Simulation summary

When tetrakis(ethylmethylamido)hafnium adsorbed on amorphous SiO2 with 4.1 OH per nm² (1.45 nm² cell, gas at 10 Pa) is calculated with transition-state theory on ωB97M-V//r²SCAN+rVV10 (remark: not checked against measurements; one patch of a glass that a learned potential made; the slab has a lower form), the log10 of the equilibrium fractional coverage by the intact molecule, ignoring reactions (250 °C) is -5.4. We ran transition-state theory on r²SCAN+rVV10 on MoO2Cl2 adsorbed on a full inhibitor layer of thiophene (bound by thiophene → C4H3S* + ½ H2; 3.9 per nm²) on clean TiN(100) surface (in-plane cell area 1.78 nm², pressure of the gas 10 Pa) (remark: not checked against measurements; its electronic state is in doubt; with estimated vibrations) and found that its log10 of the equilibrium fractional coverage by the intact molecule, ignoring reactions (400 °C) is -1.4. We ran transition-state theory on optB88-vdW//r²SCAN+rVV10 on iodoethane adsorbed on amorphous HfO2 with 6.7 OH per nm² (1.19 nm² cell, gas at 10 Pa) (remark: not checked against measurements; one patch of a glass that a learned potential made) and found that its log10 of the equilibrium fractional coverage by the intact molecule, ignoring reactions (250 °C) is -4.4. When H2 adsorbed on a full inhibitor layer of acetic acid (bound by AcOH + OH* → C2H3O2* + H2O; 5.7 per nm²) on wurtzite CoO(0001) with 5.7 bridging OH per nm² (a model of cobalt's native oxide) (1.40 nm² cell, gas at 10 Pa) is calculated with transition-state theory on HSE06-D3(BJ)//r²SCAN+rVV10 (remark: r2SCAN+rVV10 missed its lab check on layers' densities and losses), the log10 of the equilibrium fractional coverage by the intact molecule, ignoring reactions (250 °C) is -8.2. When Mo(CO)6 adsorbed on a full inhibitor layer of benzotriazole (bound by benzotriazole → C6H5N3*; 2.0 per nm²), less one molecule per cell, on pristine W(110) (in-plane cell area 1.48 nm², pressure of the gas 10 Pa) is calculated with transition-state theory on r²SCAN+rVV10 (remark: not checked against measurements; with estimated vibrations), the log10 of the equilibrium fractional coverage by the intact molecule, ignoring reactions (250 °C) is -9.7. We ran transition-state theory on ωB97M-V//r²SCAN+rVV10 on SiCl4 adsorbed on OH-terminated amorphous Al2O3 (7.2 OH nm⁻²) (in-plane cell area 1.11 nm², pressure of the gas 10 Pa) (remark: not checked against measurements; includes a surface proton's move; one patch of a glass that a learned potential made; the slab has a lower form) and found that its log10 of the equilibrium fractional coverage by the intact molecule, ignoring reactions (250 °C) is -4.6. We ran transition-state theory on rev-vdW-DF2//r²SCAN+rVV10 on tricarbonyl(trimethylenemethane)ruthenium adsorbed on a full inhibitor layer of acetic acid (bound by AcOH + NH2* → C2H3O2* + NH3; 4.3 per nm²) on amorphous Si3N4 film surface with NH2 and NH site densities of 4.3 and 4.3 nm⁻², respectively (in-plane cell area 1.16 nm², pressure of the gas 10 Pa) (remark: not checked against measurements; one patch of a glass that a learned potential made; the slab has a lower form; with estimated vibrations) and found that its log10 of the equilibrium fractional coverage by the intact molecule, ignoring reactions (250 °C) is -9.1. When tetrakis(dimethylamido)titanium adsorbed on pristine Ru(0001) (in-plane cell area 1.01 nm², pressure of the gas 10 Pa) is calculated with transition-state theory on rev-vdW-DF2//r²SCAN+rVV10 (remark: this method missed its lab check on desorption; crowded by its periodic images), the log10 of the equilibrium fractional coverage by the intact molecule, ignoring reactions (250 °C) is 0.0. When tricarbonyl(trimethylenemethane)ruthenium adsorbed on a-Si2N2O with NH2, OH and NH surface densities of 1.7, 3.4 and 3.4 nm⁻² (in-plane cell area 1.18 nm², pressure of the gas 10 Pa) is calculated with transition-state theory on rev-vdW-DF2//r²SCAN+rVV10 (remark: not checked against measurements; one patch of a glass that a learned potential made; the slab has a lower form), the log10 of the equilibrium fractional coverage by the intact molecule, ignoring reactions (250 °C) is -8.0. When tricarbonyl(2,3-dimethylbutadiene)ruthenium adsorbed on hydroxylated monoclinic ZrO2(-111) with 4.5 bridging OH nm⁻² (in-plane cell area 1.33 nm², pressure of the gas 10 Pa) is calculated with transition-state theory on HSE06-D3(BJ)//r²SCAN+rVV10 (remark: not checked against measurements), the log10 of the equilibrium fractional coverage by the intact molecule, ignoring reactions (250 °C) is -4.1. When tricarbonyl(trimethylenemethane)ruthenium adsorbed on a full inhibitor layer of ethanol (bound by EtOH → C2H5O* + ½ H2; 5.4 per nm²) on bare Co(0001) (1.47 nm² cell, gas at 10 Pa) is calculated with transition-state theory on r²SCAN+rVV10 (remark: not checked against measurements; with estimated vibrations), the log10 of the equilibrium fractional coverage by the intact molecule, ignoring reactions (250 °C) is -10.7. We ran transition-state theory on optB88-vdW//r²SCAN+rVV10 on MoCl5 adsorbed on a full inhibitor layer of butanethiol (bound by BuSH → C4H9S* + ½ H2; 5.9 per nm²) on pristine Mo(110) (in-plane cell area 1.54 nm², pressure of the gas 10 Pa) (remark: not checked against measurements; each molecule is taken to wait as the bound ion; it binds more strongly between the inhibitors; the adsorbed precursor is ionized, so this holds only at about one per cell; with estimated vibrations) and found that its log10 of the equilibrium fractional coverage by the intact molecule, ignoring reactions (400 °C) is -2.4. When HfCl4 adsorbed on a full inhibitor layer of (dimethylamino)trimethylsilane (bound by SiMe3(NMe2) + H* → SiC3H9* + C2H7N; 2.7 per nm²) on a-MoO3 with 4.1 OH/nm² (Mo native oxide model) (in-plane cell area 1.46 nm², pressure of the gas 10 Pa) is calculated with transition-state theory on r²SCAN+rVV10 (remark: not checked against measurements; one patch of a glass that a learned potential made; with estimated vibrations), the log10 of the equilibrium fractional coverage by the intact molecule, ignoring reactions (250 °C) is -4.1.